{"formula": "gaseous benzotriazole", "case": "C atom (bonded to H and 2 C; C-C 1.38 to 1.40 Å), isolated molecule", "xc": "r2SCAN ΔSCF on r2SCAN+rVV10 geometries", "core-level C 1s binding energy (from the vacuum level, calibrated to one measured line) [eV]": 290.57, "core-level C 1s binding-energy shift (relative to C bonded to 4 H in gaseous CH4) [eV]": -0.27, "initial-state part of the C 1s shift (relative to C bonded to 4 H in gaseous CH4) [eV]": 1.19, "final-state (screening) part of the C 1s shift (relative to C bonded to 4 H in gaseous CH4) [eV]": -1.46}